First-principles data

Task: estimate the harmonic transition-state theory on rev-vdW-DF2 result for the reaction Al(Me-amd)(CH3)* → Al(Me-amd)* + CH3* on Ru(10-11) (Me-amd: N,N'-dimethylacetamidinate) (remark: this method missed its lab check on barriers).
Answer: log10 of the forward rate constant in s⁻¹ (200 °C) 6.1, log10 of the forward rate constant in s⁻¹ (300 °C) 6.9, log10 of the forward rate constant in s⁻¹ (400 °C) 7.5 and log10 of the backward rate constant in s⁻¹ (300 °C, per site at unit coverages) 4.9

Q: What does r2SCAN+rVV10 give for wurtzite-type Al0.67Sc0.33N in bulk form (ordered alloy with zigzag chains of the rarer cation, at -1% biaxial strain in its (0001) plane) (remark: not checked against measurements)?
A: The spontaneous polarization normal to (0001) (counted from the layered hexagonal structure) is 113.1 μC/cm².

Task: estimate the ωB97X-D3(BJ) result for the gas-phase protolysis WH2Cp2 + HI → WH2CpI + CpH.
Answer: activation entropy at 298 K and 1 bar (from separated reactants, singlet path) -139.8 J/(mol K) and zero-point contribution to the activation enthalpy (from separated reactants, singlet path) 15.5 kJ/mol

Task: estimate the RPBE//rev-vdW-DF2 result for O atom transfer from adsorbed CFCCHC(CF2)O to the Al-terminated θ-CuAl2(001) surface, leaving CF2CCHCCF*.
Answer: activation barrier from the adsorbed reactant 1.11 eV

Q: What does HSE06 give for an oxygen divacancy (V_O–V_O) in β-Ga2O3 (on the O site with 3 Ga neighbours at a mean 1.91 Å and the O site with 4 Ga neighbours at a mean 2.01 Å, net spin 1 μB at charge +3 and 0 μB at charge +2, in a metastable form at charge +2) (remark: one charge is never the lowest (negative U); the pair isn't bound at some charges; such values missed their lab check)?
A: The relaxation energy (charge +3, from the geometry of charge +2) is 1.33 eV, the Huang Rhys factor (charge +3, from the geometry of charge +2) is 43, the effective phonon energy (charge +3, along the +3/+2 configuration coordinate) is 26 meV, the relaxation energy (charge +2, from the geometry of charge +3) is 1.40 eV, the Huang Rhys factor (charge +2, from the geometry of charge +3) is 56 and the effective phonon energy (charge +2, along the +3/+2 configuration coordinate) is 21 meV.

Q: What does r2SCAN+rVV10 give for layered hexagonal GaN alloyed with Li and Nb (8.33% and 8.33% of the cation sublattice, respectively), flat layers imposed (stress-free, one quasi-random Ga40Li4Nb4N48 cell)?
A: The volume per cation site is 22.42 Å³ and the c/a ratio is 1.402.

Task: estimate the B3LYP-D4/C-PCM result for the transition state in the aqueous oxidation of the Ge-H bond of Ge(GeH3)2(SiH3)-H (a cluster model of SiGe) by peracetic acid (3 further explicit waters, etchant at 1 mol/L, one-step oxidation; at this point: Ge-O forms, H-O forms, Ge-H breaks and O-O breaks).
Answer: Ge-H distance (bond to the leaving group) 1.636 Å, magnitude of the imaginary frequency 793 cm-1, Ge-O distance (forming bond) 2.991 Å and angle between the forming bond and the bond to the leaving group 11 degrees

Q: What does ωB97X-D3(BJ) give for gaseous ReF3 (name: rhenium trifluoride)?
A: The Re-F distance (center to ligand) is 1.823 Å and the F-Re-F angle is 120 degrees.

Task: estimate the LAK on r2SCAN geometries result for an O atom (bonded to 4 Zn; 2.86 Å from the defect) at interstitial H (charge -1; as H on metal; nearest metals Zn at 1.6 Å, Zn at 1.7 Å, Zn at 2.4 Å, Zn at 2.6 Å and Zn at 3.1 Å) in amorphous In-Zn oxide (In:Zn = 1:5) (remark: such values missed their lab check; a learned potential made the glass; usually not the lowest form at this charge).
Answer: quadrupole coupling C_Q of ¹⁷O -2.57 MHz

Task: estimate the HISS result for Ba substituting for Hf (Ba_Hf) in m-HfO2 (net spin 0 μB at charge 0 and 1 μB at charge -1) (remark: a lower electronic state was found; one charge is never the lowest (negative U); such values missed their lab check).
Answer: relaxation energy (charge 0, from the geometry of charge -1) 2.81 eV, Huang Rhys factor (charge 0, from the geometry of charge -1) 54, effective phonon energy (charge 0, along the 0/-1 configuration coordinate) 50 meV, relaxation energy (charge -1, from the geometry of charge 0) 4.42 eV, Huang Rhys factor (charge -1, from the geometry of charge 0) 130 and effective phonon energy (charge -1, along the 0/-1 configuration coordinate) 32 meV

Q: What does harmonic transition-state theory on optB88-vdW//rev-vdW-DF2 give for the reaction IrCp(CO)2* + H* → Ir(CO)2* + CpH* on Ir(211) (remark: the same calculation in rev-vdW-DF2 missed its lab check on barriers; the saddle is only one stage's, and another may be higher; DFT didn't follow the whole path)?
A: The log10 of the backward rate constant in s⁻¹ (300 °C, per site at unit coverages) is 0.4.

Task: estimate the LAK ΔSCF on r2SCAN geometries result for an O atom (neighbours Ga at 1.85 Å (which has 4 O), Ga at 2.02 Å (5 O), In at 2.04 Å (4 O); 2.77 Å from the defect) at interstitial H (charge -1; as H on metal; nearest metals In at 1.8 Å, In at 2.2 Å, Ga at 2.6 Å, In at 2.8 Å and In at 3.4 Å) in amorphous 3:1:1 indium-gallium-zinc oxide (remark: not checked against measurements; a learned potential made the glass; usually not the lowest form at this charge; includes a lasting rearrangement of the glass; without the cell's charged background, about 0.2 eV higher per unit of positive charge).
Answer: core-level O 1s binding-energy shift (relative to its element's mean in the defect-free film) -0.13 eV